Computed values

r2SCAN predicts that B at the Σ5 (001) twist grain boundary in fcc Rh (1.38 solute atoms per nm²) (remark: this method missed its lab check) has a lowest segregation energy E_seg,min with respect to the most stable solute site in bulk Rh (negative if bound) of -0.96 eV.